Computed values

NiIrSe4 (C2/m); r2SCAN+rVV10; N_3d(E_F) of Ni in states/(eV·Ni atom): 0.22; N_5d(E_F) of Ir in states/(eV·Ir atom): 0.45; N_4p(E_F) of Se in states/(eV·Se atom): 0.29
La3Cu4Ge2 (C2/m); DFT (r2SCAN); N_5d(E_F) of La in states/(eV·La atom): 0.48; N_4f(E_F) of La in states/(eV·La atom): 0.060; N_3d(E_F) of Cu in states/(eV·Cu atom): 0.049; N_4s(E_F) of Ge in states/(eV·Ge atom): 0.011; N_4p(E_F) of Ge in states/(eV·Ge atom): 0.25
DyCo3Ga2 (P6/mmm); DFT (r2SCAN); N_5d(E_F) of Dy in states/(eV·Dy atom): 0.36; N_3d(E_F) of Co in states/(eV·Co atom): 0.71; N_4s(E_F) of Ga in states/(eV·Ga atom): 0.020; N_4p(E_F) of Ga in states/(eV·Ga atom): 0.24
ErCd2 (P6/mmm); DFT (r2SCAN); N_5d(E_F) of Er in states/(eV·Er atom): 1.29; N_4d(E_F) of Cd in states/(eV·Cd atom): 0.016
YPd4Zn3 (R-3m); DFT (r2SCAN); N_4d(E_F) of Y in states/(eV·Y atom): 0.64; N_4d(E_F) of Pd in states/(eV·Pd atom): 0.20; N_3d(E_F) of Zn in states/(eV·Zn atom): 0.008
ScHfFeCo (F-43m); DFT (r2SCAN); N_3d(E_F) of Sc in states/(eV·Sc atom): 0.16; N_5d(E_F) of Hf in states/(eV·Hf atom): 0.22; N_3d(E_F) of Fe in states/(eV·Fe atom): 0.34; N_3d(E_F) of Co in states/(eV·Co atom): 0.11
Ca8IrGa2 (C2/m); DFT (r2SCAN); N_3d(E_F) of Ca in states/(eV·Ca atom): 0.58; N_5d(E_F) of Ir in states/(eV·Ir atom): 0.16; N_4s(E_F) of Ga in states/(eV·Ga atom): 0.022; N_4p(E_F) of Ga in states/(eV·Ga atom): 0.82
Ba4ZnSi3 (Pmm2); DFT (r2SCAN); N_5d(E_F) of Ba in states/(eV·Ba atom): 0.33; N_3d(E_F) of Zn in states/(eV·Zn atom): 0.004; N_3p(E_F) of Si in states/(eV·Si atom): 0.13
V5B2S (I4/mcm); DFT (r2SCAN); N_3d(E_F) of V in states/(eV·V atom): 0.73; N_2p(E_F) of B in states/(eV·B atom): 0.060; N_3p(E_F) of S in states/(eV·S atom): 0.037
Zr2Co3Sn2 (R3m); DFT (r2SCAN); N_4d(E_F) of Zr in states/(eV·Zr atom): 0.52; N_3d(E_F) of Co in states/(eV·Co atom): 0.80; N_5s(E_F) of Sn in states/(eV·Sn atom): 0.013; N_5p(E_F) of Sn in states/(eV·Sn atom): 0.29
ZrNiB4 (Pbam); DFT (r2SCAN); N_4d(E_F) of Zr in states/(eV·Zr atom): 0.34; N_3d(E_F) of Ni in states/(eV·Ni atom): 0.69; N_2p(E_F) of B in states/(eV·B atom): 0.15
BaMgSn (P4/nmm); DFT (r2SCAN); N_5d(E_F) of Ba in states/(eV·Ba atom): 0.082; N_5s(E_F) of Sn in states/(eV·Sn atom): 0.001; N_5p(E_F) of Sn in states/(eV·Sn atom): 0.15